First-principles data

[r2SCAN+rVV10] F-43m GaP(100) on Fm-3m HoN(100): work of separation = 1.24 J/m², shortest distance across = 1.97 Å, interface dipole = 1.88 eV
[r2SCAN+rVV10 with HSE06 band edges] ZrSiO4(110) (I4_1/amd)/FeF2(101) (P4_2/mnm) heterojunction: valence offset (film less substrate) = -2.42 eV, conduction offset (film less substrate) = 0.359 eV
[r2SCAN+rVV10] NbIr3(110) (Pm-3m)/ZrGe2(010) (Cmcm) interface, coincidence cell 2: work of separation = 5.13 J/m², shortest distance across = 2.50 Å, contact potential = 0.879 eV
[r2SCAN+rVV10 with HSE06 band edges] MoO3(100) (Pnma)/TmN(100) (Fm-3m) heterojunction (remark: 4f levels left out): valence offset (film less substrate) = -2.19 eV, conduction offset (film less substrate) = 0.0811 eV
[r2SCAN+rVV10] Fddd SrN6(001) on F-43m InP(100), fit 2: shortest distance across = 1.77 Å
[DFT-r2SCAN] SrZnO2 (space group Pnma): density = 5.59 g/cm³, energy above competing phases = -13 meV/atom, cohesive energy = 4.56 eV/atom
[r2SCAN+rVV10 with HSE06 band edges] PtTe2(0001) (P-3m1)/MoSe2(0001) (P6_3/mmc) (remark: this method failed a lab check: a barrier's change between two metals on one substrate): electron barrier = 0.532 eV, hole barrier = 0.870 eV
[r2SCAN+rVV10 with HSE06 band edges] BaTiO3(010) (Amm2)/CuInSe2(110) (I-42d) heterojunction: valence offset (film less substrate) = -2.68 eV, conduction offset (film less substrate) = 0.0955 eV